{"formula": "rutile MgF₂", "case": "lithium interstitial, atoms exchanged with reservoirs of the pure elements", "xc": "DFT-HSE06", "remark": "a lower state may be missing; not checked against measurements", "formation energy with the Fermi level at midgap [eV]": -1.91, "most stable charge state with the Fermi level at midgap [e]": 1, "E_f(q = +1, E_F = E_VBM) [eV]": -6.64}
{"formula": "ferroelectric LiTaO3", "sg": "R3c", "case": "Y on Ta's site, with the pure elements as reservoirs", "xc": "DFT-HSE06", "remark": "a hybrid suits this metal reservoir poorly; not checked against measurements", "formation energy with the Fermi level at midgap [eV]": 1.54, "most stable charge state with the Fermi level at midgap [e]": -2, "E_f(q = +4, E_F = E_VBM) [eV]": 0.36, "E_f(q = +3, E_F = E_VBM) [eV]": 0.82, "E_f(q = +2, E_F = E_VBM) [eV]": 1.71, "E_f(q = -2, E_F = E_VBM) [eV]": 7.02}
{"formula": "zircon (ZrSiO₄)", "case": "arsenic substituting for zirconium, atoms exchanged with reservoirs of the pure elements", "xc": "r2SCAN with HSE06 band edges", "remark": "not checked against measurements", "formation energy with the Fermi level at midgap [eV]": 9.89, "most stable charge state with the Fermi level at midgap [e]": -1}
{"formula": "orthorhombic GeSe", "case": "nickel substituting for germanium, atoms exchanged with reservoirs of the pure elements", "xc": "r2SCAN+rVV10 with HSE06 band edges", "remark": "not checked against measurements", "formation energy with the Fermi level at midgap [eV]": 0.67, "most stable charge state with the Fermi level at midgap [e]": -1}
{"formula": "BN", "sg": "F-43m, No. 216", "case": "copper interstitial, atoms exchanged with reservoirs of the pure elements", "xc": "rev-vdW-DF2 with HSE06 band edges", "remark": "a lower state may be missing; not checked against measurements", "formation energy with the Fermi level at midgap [eV]": 13.45, "most stable charge state with the Fermi level at midgap [e]": 1}
{"formula": "Ge4Se3S", "sg": "P-1", "case": "Zr on Ge's site, an ordered alloy, on the 2i site with 1 S + 2 Se neighbours at a mean 2.53 Å, with the pure elements as reservoirs", "xc": "DFT-HSE06", "remark": "a lower state may be missing; a hybrid suits this metal reservoir poorly; not checked against measurements", "formation energy with the Fermi level at midgap [eV]": -1.79, "most stable charge state with the Fermi level at midgap [e]": 1, "E_f(q = +2, E_F = E_VBM) [eV]": -3.05, "E_f(q = +1, E_F = E_VBM) [eV]": -2.52, "E_f(q = 0, E_F = E_VBM) [eV]": -1.32}
{"formula": "zinc-blende GaP", "sg": "F-43m, No. 216", "case": "zirconium substituting for gallium, atoms exchanged with reservoirs of the pure elements", "xc": "r2SCAN with HSE06 band edges", "remark": "not checked against measurements", "formation energy with the Fermi level at midgap [eV]": 0.64, "most stable charge state with the Fermi level at midgap [e]": 1}
{"formula": "Pb₂ZrTiO₆", "sg": "R3m, No. 160", "case": "sodium interstitial, atoms exchanged with reservoirs of the pure elements", "xc": "DFT-HSE06", "remark": "a lower state may be missing; not checked against measurements", "formation energy with the Fermi level at midgap [eV]": 0.56, "most stable charge state with the Fermi level at midgap [e]": 1, "E_f(q = +1, E_F = E_VBM) [eV]": -1.41, "E_f(q = 0, E_F = E_VBM) [eV]": 1.69}
{"formula": "4H-SiC", "sg": "P63mc", "case": "Ru on Si's site, on the 2b site with 4 C neighbours at a mean 1.89 Å, with the pure elements as reservoirs", "xc": "DFT-HSE06", "remark": "a hybrid suits this metal reservoir poorly; not checked against measurements", "formation energy with the Fermi level at midgap [eV]": 3.80, "most stable charge state with the Fermi level at midgap [e]": 0.00, "E_f(q = +1, E_F = E_VBM) [eV]": 3.09, "E_f(q = 0, E_F = E_VBM) [eV]": 3.80, "E_f(q = -1, E_F = E_VBM) [eV]": 6.49}
{"formula": "zinc-blende CdS", "case": "sodium interstitial, atoms exchanged with reservoirs of the pure elements", "xc": "rev-vdW-DF2 with HSE06 band edges", "remark": "a lower state may be missing; not checked against measurements", "formation energy with the Fermi level at midgap [eV]": -0.95, "most stable charge state with the Fermi level at midgap [e]": 1}
{"formula": "ZrO2", "sg": "Pca21", "case": "Ni on Zr's site, with the pure elements as reservoirs", "xc": "r2SCAN with HSE06 band edges", "remark": "not checked against measurements", "formation energy with the Fermi level at midgap [eV]": 8.30, "most stable charge state with the Fermi level at midgap [e]": -2}
{"formula": "cubic AlAs", "case": "boron substituting for aluminum, atoms exchanged with reservoirs of the pure elements", "xc": "rev-vdW-DF2 with HSE06 band edges", "remark": "not checked against measurements", "formation energy with the Fermi level at midgap [eV]": 1.93, "most stable charge state with the Fermi level at midgap [e]": 0.00}
{"formula": "zinc-blende GeSi", "sg": "F-43m, No. 216", "case": "iron substituting for germanium, atoms exchanged with reservoirs of the pure elements", "xc": "DFT-HSE06", "remark": "a hybrid suits this metal reservoir poorly; not checked against measurements", "formation energy with the Fermi level at midgap [eV]": 2.21, "most stable charge state with the Fermi level at midgap [e]": 0.00, "E_f(q = 0, E_F = E_VBM) [eV]": 2.21, "E_f(q = -1, E_F = E_VBM) [eV]": 2.87, "E_f(q = -2, E_F = E_VBM) [eV]": 3.86}
{"formula": "yttrium aluminum garnet (Y₃Al₅O₁₂)", "case": "tantalum substituting for aluminum, Wyckoff 16a site with 6 O neighbours, mean distance 1.92 Å, chemical potentials set to the elemental phases", "xc": "DFT-HSE06", "remark": "a hybrid suits this metal reservoir poorly; not checked against measurements", "formation energy with the Fermi level at midgap [eV]": 0.31, "most stable charge state with the Fermi level at midgap [e]": 2, "E_f(q = +2, E_F = E_VBM) [eV]": -5.98, "E_f(q = +1, E_F = E_VBM) [eV]": -1.35, "E_f(q = 0, E_F = E_VBM) [eV]": 4.19, "E_f(q = -1, E_F = E_VBM) [eV]": 10.02}
{"formula": "ceria (CeO₂)", "case": "silicon interstitial, atoms exchanged with reservoirs of the pure elements", "xc": "DFT-HSE06", "remark": "a lower state may be missing; not checked against measurements", "formation energy with the Fermi level at midgap [eV]": -4.10, "most stable charge state with the Fermi level at midgap [e]": 4, "E_f(q = +4, E_F = E_VBM) [eV]": -11.35, "E_f(q = +3, E_F = E_VBM) [eV]": -8.46}
{"formula": "2H-MoS2", "sg": "P63/mmc", "case": "Be on Mo's site, with the pure elements as reservoirs", "xc": "DFT-HSE06", "remark": "a hybrid suits this metal reservoir poorly; not checked against measurements", "formation energy with the Fermi level at midgap [eV]": 4.68, "most stable charge state with the Fermi level at midgap [e]": -1, "E_f(q = 0, E_F = E_VBM) [eV]": 5.05, "E_f(q = -1, E_F = E_VBM) [eV]": 5.41, "E_f(q = -2, E_F = E_VBM) [eV]": 6.36}